{"formula": "baddeleyite-type hafnium(IV) oxide", "case": "Lu incorporated on the Hf sublattice (LuHf), charge +1, spin 1, about C1 symmetry, nucleus: Lu with 7 O at 2.15 to 2.35 Å, part of the defect, 2.35 Å from the atom with the most spin", "xc": "HSE06", "remark": "a lower, rearranged state exists; the isotropic part lacks core polarization", "¹⁷⁵Lu hyperfine eigenvalue with the smallest magnitude [MHz]": -14.9, "principal ¹⁷⁵Lu hyperfine value (middle in size) [MHz]": -21.0, "principal ¹⁷⁵Lu hyperfine value (largest in size) [MHz]": -22.9}